DFT results

1. Al2AsP (P3m1, No. 156), neutral missing aluminum atom (v(Al)) (next to 1 As and 3 P), 32-atom cell: HSE06 hybrid DFT computed largest gap near E_F 1.782 eV, computed HOMO-LUMO energy gap ΔE_HL 0.000 eV
2. Cd3S2Se (P-3m1, No. 164): DFT-LDA electronic density of states near the Fermi level (within about 0.2 eV) 0.248 states/eV per atom
3. SnPbGe2Se4 (P4/mmm, No. 123): r2SCAN meta-GGA bulk modulus B 55 GPa
4. Si5C (I-4m2, No. 119), (100) facet, 7.1 Å film, hydrogen-capped: DFT (PBEsol) γ (relative to bulk and molecular H2) -0.300 J/m²
5. Ta2WSi6 (C222, No. 21), (001) facet, 13.1 Å film: r2SCAN meta-GGA (remark: doubtful: it includes the strain energy of another functional's geometry) E_surf 2.3 J/m²
6. CdCl2 (cadmium(II) chloride), 2D sheet: DFT-LDA E_vac − E_CBM 4.3 eV
7. WS3 (tungsten trisulphide) (P4/ncc, No. 130), 2D sheet, 1 layer: DFT (PBE) E_vac − E_CBM 4.7 eV
8. Pt2NiTe3, slab cut parallel to the (100) plane, about 8 Å thick (on the ordered crystal's own axes), with S for the outermost Te: DFT (PBEsol) average nearest-neighbor distance ⟨d_NN⟩ 2.430 Å, geometric thickness (center to center of the outermost atoms) 5.498 Å, d_NN between a substituted site and the rest of the film 2.295 Å
9. ScGa3O6 (R3, No. 146): r2SCAN meta-GGA crystal density 5.689 g/cm³, average nearest-neighbor distance ⟨d_NN⟩ 1.948 Å, a-axis lattice constant 5.085 Å, unit-cell parameter c 13.69 Å, mean nearest-neighbour (NN) distance of gallium for a coordination number of 6 2.013 Å
10. RhCuAl2 (P4/mmm, No. 123): PET-OMat-S (machine-learned potential) arithmetic mean of the Voigt and Reuss shear moduli 54.13 GPa, E_Hill 144.6 GPa, stiffness matrix element C11 177.8 GPa, stiffness matrix element C12 128.1 GPa, stiffness matrix element C13 133.2 GPa, stiffness matrix element C33 176.5 GPa
11. chalcopyrite zinc silicon diphosphide: DFT (PBE) mean high-frequency relative permittivity 10.56, polarization-averaged long-wavelength refractive index 3.250; vs experimental value: electronic permittivity = 9.26 (in the basal plane, 300 K, infrared reflectivity), refractive index = 3.31 (at 600 nm, in the basal plane, 300 K)
12. MgAl3 (Cmmm, No. 65), tin at the magnesium position (Sn(Mg)), 1 in 8: DFT (PBEsol) (remark: doubtful) substitutional energy 0.4 eV
13. CoNiSi2 (Pmc21, No. 26): DFT (PBEsol) formation energy per atom -0.6 eV atom⁻¹
14. LaAgOS (P4/nmm), neutral O vacancy, 32-atom cell: DFT (PBEsol) average outward breathing displacement of the defect's nearest neighbours 0.102 Å, maximum host-atom displacement Δr_max 0.168 Å
15. WMo4 (Fmmm, No. 69), (010) facet, 6.7 Å film: DFT (PBEsol) E_vac − E_F 4.8 eV
16. CuGaBr4 (P2/m, No. 10), 2D sheet, 3 layers: PBE+D3(BJ) average nearest-neighbor distance ⟨d_NN⟩ 2.551 Å, geometric thickness (center to center of the outermost atoms) 15.27 Å, average interlayer spacing 6.108 Å